PBEsol ΔSCF on r2SCAN geometries predicts that magnesium on the aluminum site neighboring yttrium on the aluminum site in α-Al<sub>2</sub>O<sub>3</sub> (charge -1, atom: Y with 6 O at 2.04 to 2.31 Å, part of the defect) (remark: such values missed their lab check, which had only other elements) has an Y 3d BE shift referenced to the yttrium-on-aluminum defect with charge 0 of -0.51 eV.

r2SCAN ΔSCF predicts that Ni on Y's site in cubic Y2O3 (Ia-3) (charge +1, on the Y site with 6 O at 2.28 Å, atom: Y with 6 O at 2.22 to 2.33 Å, 4.0 Å from the defect) (remark: such values missed their lab check, which had only other elements) has an Y 3d core-level shift relative to the same site in the perfect crystal of 0.29 eV, an Y 3d core-level binding energy shift relative to the average over Y sites in the perfect crystal of 0.26 eV, an initial-state Y 3d binding-energy shift with respect to the corresponding site in the pristine crystal of 0.35 eV and a final-state term of the Y 3d CLS (referenced to the equivalent site in the defect-free bulk) of -0.06 eV.

r2SCAN ΔSCF gives yttrium on the hafnium site neighboring an oxygen vacancy defect in HfZrO<sub>4</sub> (Pc) (polar orthorhombic phase, Hf and Zr in alternate (001) planes, charge -1, on the O site with 2 Hf at 2.12 to 2.24 Å and 2 Zr at 2.15 to 2.26 Å, atom: Y with 7 O at 2.17 to 3.03 Å, part of the defect) (remark: such values missed their lab check, which had only other elements) an Y 3d BE shift referenced to the yttrium-on-hafnium defect with charge -1 of -0.29 eV, an initial-state contribution to the Y 3d core-level shift relative to substitutional Y on the Hf site in charge state -1 of 0.11 eV and an Y 3d XPS shift due to final-state effects (referenced to yttrium substituting for hafnium in the -1 charge state) of -0.40 eV.